First-principles data

Compound, Case, Theory, Remark, Result
α-quartz SiO2(0001) with 9.7 geminal silanols per nm², "etch step (*O)2SiF2 + FNO(g) → (*O)SiF3 + *ONO (FNO breaking the Si-O back bond), 1.44 nm² cell", r²SCAN+rVV10, -, zero-point energy term ΔZPE in the reaction barrier from the adsorbed state 0.01 eV; ZPE correction to the transition-state energy relative to the separated reactants 0.04 eV; zero-point contribution to the adsorption energy of the reactant 0.03 eV; ZPE correction to the reaction energy (separated reactants → product) 0.05 eV
"Si(100)-(2×1), with one H on each dimer atom", "etch step (*O)(*Si)(*SiH)SiF + HF(g) → (*Si)(*SiH)SiF2···*OH (HF adding across the Si-O back bond; O inserted in one of its back bonds), 1.18 nm² cell", r²SCAN+rVV10, -, zero-point energy term ΔZPE in the reaction barrier from the adsorbed state -0.06 eV; ZPE correction to the transition-state energy relative to the separated reactants 0.01 eV; zero-point contribution to the adsorption energy of the reactant 0.07 eV; ZPE correction to the reaction energy (separated reactants → product) 0.09 eV
"Si0.5Ge0.5(100)-(2×1), with one F on each dimer atom", "etch step (*Si)GeF3 + HF(g) → *SiH + GeF4(g) (HF breaking the last Ge-Si back bond; once the site has reacted with 2 F2), at a site where one Ge atom starts bonded to F at 1.70, F at 1.74, F at 1.75, Si at 2.38 Å, 1.22 nm² cell", r²SCAN+rVV10, one random arrangement of the alloy, "difference in zero-point energy between the transition state and the adsorbed state (TS minus adsorbed) -0.15 eV; zero-point energy correction to the transition-state energy, relative to the separated reactants -0.08 eV; zero-point energy contribution to the adsorption energy prior to reaction 0.07 eV; change in zero-point energy from the separated reactants to the separated products 0.00 eV"
otherwise clean AlN(11-20), "reaction OH* → O* + H* (decomposition of an adsorbed fragment; the group's H moves to a surface N atom that is three or more bonds from its site, and its O atom bonds to a surface Al atom that is two bonds from its site) at two bonded surface atoms (Al-OH and N-H), 1.07 nm² cell", r²SCAN+rVV10, -, zero-point correction to the activation barrier -0.10 eV; zero-point correction to the reaction energy 0.01 eV